DFT results

Compound  Case  Functional  Remark  Segregation energy from a substitutional site in bulk WSi2 (negative if bound) [eV]
B substituting for Si at the (211) twin boundary in C11b WSi2  solute swapped for a Si atom 2.5 Å from the plane of the boundary, one per 0.85 nm² of boundary area  r²SCAN  not checked against measurements  0.11